First-principles data

1. Ni4GeSi3 (R3), -1% biaxial strain in the (0001) plane: GGA-PBE volume 12 Å³/atom